Simulation summary

formula & space group & theory & remark & total magnetic moment per atom [μB per atom] \\
\hline
GeMo$_2$Ti$_6$ & R-3, #148 & r²SCAN & the magnetic order is undecided & 0.34 \\